Computed values

r2SCAN with spin–orbit coupling + Boltzmann transport with a constant mean free path run on Ni1 P2 Zr1 [P4/nmm], r2SCAN-relaxed structure (remark: not checked against measurements) finished: transverse ordinary magnetoresistance Δρ/ρ_0 (three-axis mean, B × mean free path = 100 T·nm) = 3.0 %, transverse ordinary magnetoresistance Δρ/ρ_0 (three-axis mean, B × mean free path = 1000 T·nm) = 78 %, longitudinal orbital MR (three-axis average, field × mean free path = 100 T nm) = 1.7 %, longitudinal orbital MR (three-axis average, field × mean free path = 1000 T nm) = 20 %
HSE06 + Boltzmann transport with a constant mean free path run on Ge6 La2 Zn3 [Cmcm], r²SCAN geometry, c < a < b setting (remark: not checked against measurements) finished: transverse ordinary magnetoresistance Δρ/ρ_0 (three-axis mean, B × mean free path = 100 T·nm) = 5.9 %, transverse ordinary magnetoresistance Δρ/ρ_0 (three-axis mean, B × mean free path = 1000 T·nm) = 130 %, longitudinal orbital MR (three-axis average, field × mean free path = 100 T nm) = 2.2 %, longitudinal orbital MR (three-axis average, field × mean free path = 1000 T nm) = 23 %
r2SCAN + Boltzmann transport with a constant mean free path run on NaCu4S4 [P-3m1], r2SCAN structure (remark: not checked against measurements) finished: transverse ordinary magnetoresistance Δρ/ρ_0 (three-axis mean, B × mean free path = 100 T·nm) = 1.0 %, transverse ordinary magnetoresistance Δρ/ρ_0 (three-axis mean, B × mean free path = 1000 T·nm) = 45 %, longitudinal orbital MR (three-axis average, field × mean free path = 100 T nm) = 1.6 %, longitudinal orbital MR (three-axis average, field × mean free path = 1000 T nm) = 34 %
LAK + Boltzmann transport with a constant mean free path run on Heusler LuPd2In, r2SCAN-relaxed structure (remark: not checked against measurements) finished: transverse ordinary magnetoresistance Δρ/ρ_0 (three-axis mean, B × mean free path = 100 T·nm) = 1.0 %, transverse ordinary magnetoresistance Δρ/ρ_0 (three-axis mean, B × mean free path = 1000 T·nm) = 30 %, longitudinal orbital MR (three-axis average, field × mean free path = 100 T nm) = 0.36 %, longitudinal orbital MR (three-axis average, field × mean free path = 1000 T nm) = 9.7 %
LAK + Boltzmann transport with a constant mean free path run on In2 Li1 Rh1 [Fm-3m], r2SCAN-relaxed structure (remark: not checked against measurements) finished: transverse ordinary magnetoresistance Δρ/ρ_0 (three-axis mean, B × mean free path = 100 T·nm) = 0.44 %, transverse ordinary magnetoresistance Δρ/ρ_0 (three-axis mean, B × mean free path = 1000 T·nm) = 15 %, longitudinal orbital MR (three-axis average, field × mean free path = 100 T nm) = 0.24 %, longitudinal orbital MR (three-axis average, field × mean free path = 1000 T nm) = 9.7 %
PBEsol + Boltzmann transport with a constant mean free path run on CaCu5-type YCu5 [P6/mmm], r2SCAN structure (remark: not checked against measurements) finished: transverse ordinary magnetoresistance Δρ/ρ_0 (three-axis mean, B × mean free path = 100 T·nm) = 3.0 %, transverse ordinary magnetoresistance Δρ/ρ_0 (three-axis mean, B × mean free path = 1000 T·nm) = 55 %, longitudinal orbital MR (three-axis average, field × mean free path = 100 T nm) = 1.4 %, longitudinal orbital MR (three-axis average, field × mean free path = 1000 T nm) = 20 %
HSE06 + Boltzmann transport with a constant mean free path run on Zr5InPb3 [P63/mcm], r2SCAN structure (remark: not checked against measurements) finished: transverse ordinary magnetoresistance Δρ/ρ_0 (three-axis mean, B × mean free path = 100 T·nm) = 4.0 %, transverse ordinary magnetoresistance Δρ/ρ_0 (three-axis mean, B × mean free path = 1000 T·nm) = 68 %, longitudinal orbital MR (three-axis average, field × mean free path = 100 T nm) = 1.7 %, longitudinal orbital MR (three-axis average, field × mean free path = 1000 T nm) = 21 %
r2SCAN + Boltzmann transport with a constant mean free path run on Bi1 Cu1 [Pmma], r2SCAN cell and atomic positions, with c > a > b (remark: not checked against measurements; without dispersion, so weakly bound layers or chains may lie too far apart) finished: transverse ordinary magnetoresistance Δρ/ρ_0 (three-axis mean, B × mean free path = 100 T·nm) = 3.8 %, transverse ordinary magnetoresistance Δρ/ρ_0 (three-axis mean, B × mean free path = 1000 T·nm) = 71 %, longitudinal orbital MR (three-axis average, field × mean free path = 100 T nm) = 1.7 %, longitudinal orbital MR (three-axis average, field × mean free path = 1000 T nm) = 22 %
r2SCAN with spin–orbit coupling + Boltzmann transport with a constant mean free path run on La7 Pt3 [P6_3mc], r2SCAN-relaxed structure (remark: not checked against measurements) finished: transverse ordinary magnetoresistance Δρ/ρ_0 (three-axis mean, B × mean free path = 100 T·nm) = 6.2 %, transverse ordinary magnetoresistance Δρ/ρ_0 (three-axis mean, B × mean free path = 1000 T·nm) = 120 %, longitudinal orbital MR (three-axis average, field × mean free path = 100 T nm) = 3.0 %, longitudinal orbital MR (three-axis average, field × mean free path = 1000 T nm) = 37 %
LAK + Boltzmann transport with a constant mean free path run on Ba3 Bi4 Li4 [Immm], r2SCAN-relaxed structure, a < b < c (remark: not checked against measurements; without dispersion, so weakly bound layers or chains may lie too far apart) finished: transverse ordinary magnetoresistance Δρ/ρ_0 (three-axis mean, B × mean free path = 100 T·nm) = 5.2 %, transverse ordinary magnetoresistance Δρ/ρ_0 (three-axis mean, B × mean free path = 1000 T·nm) = 160 %, longitudinal orbital MR (three-axis average, field × mean free path = 100 T nm) = 1.4 %, longitudinal orbital MR (three-axis average, field × mean free path = 1000 T nm) = 12 %
r2SCAN with spin–orbit coupling + Boltzmann transport with a constant mean free path run on Ca2 In1 Pt2 [C2/c], relaxed using the r2SCAN functional, b the shortest axis and a the longest (remark: not checked against measurements) finished: transverse ordinary magnetoresistance Δρ/ρ_0 (three-axis mean, B × mean free path = 100 T·nm) = 2.5 %, transverse ordinary magnetoresistance Δρ/ρ_0 (three-axis mean, B × mean free path = 1000 T·nm) = 54 %, longitudinal orbital MR (three-axis average, field × mean free path = 100 T nm) = 1.2 %, longitudinal orbital MR (three-axis average, field × mean free path = 1000 T nm) = 28 %
r2SCAN + Boltzmann transport with a constant mean free path run on La3 Te4 [I-43d], r2SCAN-relaxed structure (remark: not checked against measurements; without dispersion, so weakly bound layers or chains may lie too far apart) finished: transverse ordinary magnetoresistance Δρ/ρ_0 (three-axis mean, B × mean free path = 100 T·nm) = 0.70 %, transverse ordinary magnetoresistance Δρ/ρ_0 (three-axis mean, B × mean free path = 1000 T·nm) = 15 %, longitudinal orbital MR (three-axis average, field × mean free path = 100 T nm) = 0.38 %, longitudinal orbital MR (three-axis average, field × mean free path = 1000 T nm) = 5.9 %
r2SCAN with spin–orbit coupling + Boltzmann transport with a constant mean free path run on La1 Ni1 P1 [P6_3/mmc], r2SCAN-relaxed structure (remark: not checked against measurements) finished: transverse ordinary magnetoresistance Δρ/ρ_0 (three-axis mean, B × mean free path = 100 T·nm) = 2.9 %, transverse ordinary magnetoresistance Δρ/ρ_0 (three-axis mean, B × mean free path = 1000 T·nm) = 94 %, longitudinal orbital MR (three-axis average, field × mean free path = 100 T nm) = 0.20 %, longitudinal orbital MR (three-axis average, field × mean free path = 1000 T nm) = 3.8 %
r2SCAN + Boltzmann transport with a constant mean free path run on La1 Ni1 Si2 [Cmcm], r²SCAN geometry, c < a < b setting (remark: not checked against measurements) finished: transverse ordinary magnetoresistance Δρ/ρ_0 (three-axis mean, B × mean free path = 100 T·nm) = 2.1 %, transverse ordinary magnetoresistance Δρ/ρ_0 (three-axis mean, B × mean free path = 1000 T·nm) = 44 %, longitudinal orbital MR (three-axis average, field × mean free path = 100 T nm) = 0.95 %, longitudinal orbital MR (three-axis average, field × mean free path = 1000 T nm) = 17 %
r2SCAN + Boltzmann transport with a constant mean free path run on Ni4 Si1 Y1 [Cmmm], r²SCAN geometry, c < a < b setting (remark: not checked against measurements) finished: transverse ordinary magnetoresistance Δρ/ρ_0 (three-axis mean, B × mean free path = 100 T·nm) = 1.6 %, transverse ordinary magnetoresistance Δρ/ρ_0 (three-axis mean, B × mean free path = 1000 T·nm) = 45 %, longitudinal orbital MR (three-axis average, field × mean free path = 100 T nm) = 0.91 %, longitudinal orbital MR (three-axis average, field × mean free path = 1000 T nm) = 23 %
PBEsol + Boltzmann transport with a constant mean free path run on Au2 Nb1 [P6/mmm], r2SCAN-relaxed structure (remark: not checked against measurements; the lattice has imaginary phonons at 295 K in one or more functionals) finished: transverse ordinary magnetoresistance Δρ/ρ_0 (three-axis mean, B × mean free path = 100 T·nm) = 0.78 %, transverse ordinary magnetoresistance Δρ/ρ_0 (three-axis mean, B × mean free path = 1000 T·nm) = 32 %, longitudinal orbital MR (three-axis average, field × mean free path = 100 T nm) = 0.14 %, longitudinal orbital MR (three-axis average, field × mean free path = 1000 T nm) = 2.6 %